Computed values

According to r2SCAN+DMFT on the frontier bands at 600 K, paramagnetic, monoclinic Mo₂RbBr₄Cl₃ in C2, #5 (bands: r2scan, kelvin: 600) has a long-lived local moment along one axis from paramagnetic DMFT on the frontier bands of 2.3 μ_B and a single-axis instantaneous local moment (frontier-band DMFT) of 2.44 μ_B.

According to r2SCAN+DMFT on the frontier bands at 600 K with U = 3.9 eV and J = 0.35 eV, paramagnetic, cubic NbHfBa₂O₆ in Fm-3m, #225 (u: 3.9, j: 0.35, bands: r2scan, kelvin: 600) has a long-lived local moment along one axis from paramagnetic DMFT on the frontier bands of 1 μ_B.

According to r2SCAN+DMFT on the frontier bands at 600 K, paramagnetic, orthorhombic CrCaO₃ in Pnma, #62 (bands: r2scan, kelvin: 600) has a long-lived local moment along one axis from paramagnetic DMFT on the frontier bands of 1.9 μ_B.

At the r2SCAN+DMFT on the frontier bands at 600 K, paramagnetic level, monoclinic RuCa₂O₃Cl in Pc, #7 (bands: r2scan, kelvin: 600) shows a long-lived local moment along one axis from paramagnetic DMFT on the frontier bands of 0.9 μ_B and a single-axis instantaneous local moment (frontier-band DMFT) of 1 μ_B.